SiGe(010) slab (No. 40), 11.1 Å film, hydrogen-capped; PBE0@PBE; electron affinity (EA): 3.08 eV
Pb3Se2Te(001) slab (No. 71), 19.8 Å film; DFT-PBEsol; electron affinity (EA): 4.25 eV
4H-SnS2 (P63mc), sheet, 3 layers; DFT-HSE06; electron affinity (EA): 5.04 eV [experiment: SnS2 (P-3m1): electron affinity = 4.16 eV (single crystal, 300 K, slight surface contamination, possible band bending, XPS and IPES)]
Pb4SnTe5(11-20) slab (No. 166), 9.1 Å film; vdW-DF-C09; electron affinity (EA): 3.88 eV
HgCdS2 (P63mc), (10-10) surface, 10.8 Å film; HSE06@PBE; electron affinity (EA): 4.71 eV
rock-salt PbSe (Fm-3m), (001) surface, 9.3 Å film; revPBE; electron affinity (EA): 3.49 eV [experiment: PbSe (Fm-3m): electron affinity = 4.2 eV]
scrutinyite-type tin(IV) oxide(001) slab, 5.3 Å film; HSE06@PBE; electron affinity (EA): 6.55 eV [experiment: SnO2 (rutile, P42/mnm): electron affinity = 4.5 eV (approximate, from conduction band minimum versus vacuum)]
InGaSSe (No. 186), ultrathin sheet, 2 layers; r2SCAN+D3(BJ) (remark: doubtful); electron affinity (EA): 3.80 eV
Al4PAs3(010) slab (No. 8), 10.0 Å film; DFT (LDA); electron affinity (EA): 4.64 eV
Pb5SSe2Te2(11-20) slab (No. 160), 8.8 Å film; DFT-PBEsol; electron affinity (EA): 3.78 eV
SnSSe(110) slab (No. 74), 10.6 Å film; DFT-PBEsol; electron affinity (EA): 5.31 eV
In2SbAs (Cm), (010) surface, 6.7 Å film; DFT-PBEsol; electron affinity (EA): 4.53 eV
Y2Si3N4O3 melilite(100) slab, 7.6 Å film; LAK; electron affinity (EA): 2.70 eV
GeSi3 (C2/m), (100) surface, 12.6 Å film, hydrogen-capped; AM05; electron affinity (EA): 3.69 eV
B2NP(11-20) slab (No. 160), 8.7 Å film; vdW-DF-cx; electron affinity (EA): 4.66 eV
GeSiO4(001) slab (No. 113), 16.7 Å film; DFT (LDA); electron affinity (EA): 5.64 eV
InTe (C2/m), (010) surface, 8.8 Å film; HSEsol; electron affinity (EA): 4.37 eV
wurtzite cadmium(II) selenide(10-10) slab (No. 186), 7.4 Å film; DFT-PBEsol; electron affinity (EA): 4.37 eV [experiment: CdSe (wurtzite, P63mc): electron affinity = 4.95 eV (300 K)]
Li2TaNbO6 (R-3), (11-20) surface, 10.3 Å film; DFT-PBE; electron affinity (EA): 3.81 eV
ScGaN2(11-20) slab (No. 166), 4.7 Å film; DFT-PBEsol; electron affinity (EA): 3.71 eV
SnPb2S3(100) slab (No. 71), 8.3 Å film; HSEsol; electron affinity (EA): 3.38 eV
CoCl2 (cobalt dichloride), ultrathin sheet; optB86b-vdW; electron affinity (EA): 6.23 eV
In6Te2Se3S (No. 8), ultrathin sheet, 1 layer; PBE+D3(BJ); electron affinity (EA): 4.23 eV
tetragonal hafnium dioxide(100) slab, 5.4 Å film; PW91; electron affinity (EA): 2.01 eV [experiment: HfO2 (phase not stated): electron affinity = 2.5 eV]
InSb (indium monoantimonide), thin film exposing the (110) face, about 9 Å thick, with As for the outermost Sb; PBE+D2; electron affinity (EA): 4.15 eV
HfSSe (No. 156), ultrathin sheet, 3 layers; DFT (LDA) (remark: doubtful); electron affinity (EA): 5.36 eV
wurtzite cadmium(II) sulfide(11-20) slab (No. 186), 10.3 Å film; DFT (LDA); electron affinity (EA): 4.55 eV [experiment: CdS (P63mc): electron affinity = 4.5 eV (approximate value)]
ZrO2 (zirconium oxide) (No. 137), (100) slab, 10.9 Å film; DFT-PBE; electron affinity (EA): 2.38 eV [experiment: ZrO2 (phase not stated): electron affinity = 2.4 eV]
La2ScFeO6(11-20) slab (No. 187), 7.6 Å film; DFT-PBE (remark: not the ground state); electron affinity (EA): 2.94 eV
GaAl2NP2 (I-4m2), (100) surface, 5.5 Å film; DFT-PBE; electron affinity (EA): 4.67 eV
Al2NP(11-20) slab (No. 160), 6.9 Å film; HSE06+D3(BJ); electron affinity (EA): 3.50 eV
HfPt2SSe5 (No. 8), ultrathin sheet, 1 layer; HSE06@PBE (remark: doubtful); electron affinity (EA): 4.56 eV